Simulation summary

We ran DFT-r2SCAN on a substrate-free layer, 3.95 nm thick, parallel to the (111) plane of Rh [Fm-3m] (decomposed using atomic-sphere projections, conduction along [10-1] at 300 K, film of 18 atomic planes) (remark: magnetic here, unlike the bulk, perhaps spuriously; functionals differ widely on its moments) and found that its fraction of the ballistic conductance carried by surface states (more than 75% of their weight within 5 Å of the surface) is 2 %.